DFT results

AgCsO (space group I4/mmm) by r2SCAN => formation energy -0.9 eV per atom
SnNi2Lu6 (space group Immm) by r2SCAN => formation energy -0.4 eV per atom
Ta3As2O10F (space group C2) by PBEsol => formation energy -2.4 eV per atom
Os4PrSi2 (space group P4_2/mnm) by PBE => formation energy -0.4 eV per atom
MnTlCsCl6 (space group F-43m) by r2SCAN+U => formation energy -1.4 eV per atom
pyrite-type silicon dioxide by PBE => formation energy -2.2 eV per atom [experimental value: SiO2 (α): formation enthalpy -910.7 kJ/mol, or -3.146 eV/atom (single crystal, 298.15 K, calorimetry)]
NaAgFe2Se4 (space group Cm) by r2SCAN+rVV10 => formation energy -0.4 eV per atom
CaBa2Li2 (space group I4/mmm) by r2SCAN => formation energy 0.1 eV per atom
CoMnSi (space group P-62m) by r2SCAN => formation energy -0.4 eV per atom
Li2SrGe2 (space group I4/mmm) by r2SCAN => formation energy -0.5 eV per atom
K2Pb2TeSe2 (space group Fdd2) by r2SCAN+rVV10 => formation energy -0.9 eV per atom
SnCrKO4 (space group Pm) by r2SCAN+U => formation energy -2.1 eV per atom
Ni9Fe2Nd3B4 (space group P6/mmm) by r2SCAN => formation energy -0.3 eV per atom
CoBiF6 (space group P-1) by r2SCAN+U => formation energy -2.3 eV per atom
Zn2V4O (space group P4/mmm), ISPIN = 1 by r2SCAN => formation energy -0.5 eV per atom
AuNaCO3 (space group P4/mcc) by r2SCAN => formation energy -1.3 eV per atom
IrBi2 (space group P21/c) by PBE => formation energy 0.0 eV per atom
AgKO2 (space group P4/mmm) by r2SCAN => formation energy -0.6 eV per atom
Co3Cu2Se4 (space group P-4m2) by r2SCAN => formation energy -0.2 eV per atom
AlZnNi2 (space group Fm-3m) by r2SCAN => formation energy -0.5 eV per atom
RhNi (space group I4_1/amd) by PBE => formation energy 0.0 eV per atom
Ir2TeI4 (space group Cm) by r2SCAN+D3 => formation energy -0.2 eV per atom
BaAu2As4 (space group Fddd) by r2SCAN => formation energy -0.5 eV per atom
Zr4GeSb7 (space group Pm) by r2SCAN => formation energy -0.6 eV per atom
NbOF3 (space group Imm2) by r2SCAN+rVV10 => formation energy -3.2 eV per atom
BeSiO3 (space group Aem2) by r2SCAN => formation energy -3.0 eV per atom
ReV2O6 (space group P-31m) by r2SCAN => formation energy -2.3 eV per atom
ThNI (space group R-3m) by r2SCAN+rVV10 => formation energy -2.0 eV per atom
BaGa2SnSe6 (space group P1) by r2SCAN+rVV10 => formation energy -1.0 eV per atom
SrBeF4 (space group P4/nbm) by PBE => formation energy -3.6 eV per atom
titanium monoboride (TiB) (space group R-3m) by r2SCAN => formation energy -0.8 eV per atom [experimental value: TiB (Pnma): formation enthalpy -160 kJ/mol (298 K)]
CsTlAg2Se2 (space group P-3m1) by r2SCAN+rVV10 => formation energy -0.6 eV per atom